Calculated properties

According to r²SCAN, Cu as an interstitial at the interface of SiO2 on Si(001), graded model (1.69×10¹⁴ per cm²) (remark: energies inside the oxide are probably several eV too high; an idealized interface; this method failed its lab check) has an energy of an interstitial in bulk Si relative to the main interface site of -0.01 eV, an energy change on moving from the main interface site to an interstitial site in the interface of 0.00 eV, an energy change on moving the impurity from the main interface site to the O site in the bulk of SiO$_2$ of 1.86 eV and an energy of an interstitial in bulk SiO$_2$ relative to the main interface site of 1.97 eV.

According to r²SCAN with HSE06 band edges, a Sr$_3$Hf/a-ZrO$_2$ stack (remark: a learned potential made the glass; doubtful) has an E$_F$ − E$_v$ at the interface of 4.358 eV.